Simulation summary

| Compound | Case | Method | Largest wavenumber from the one-atom partial Hessian (rest of the lattice frozen) [cm-1] | Einstein wavenumber along the intermediate principal axis (all other atoms fixed) [cm-1] | Single-atom vibrational frequency in the softest direction with all other atoms frozen [cm-1] |
|---|---|---|---|---|---|
| C-type Y$_{2}$O$_{3}$ | Hf$_{\mathrm{Y}}$–Si$_{\mathrm{Y}}$, charge 0, C1 symmetry, atom: the defect's Si, with 3 O and 3 Y as neighbours | r2SCAN | 546 | 521 | 458 |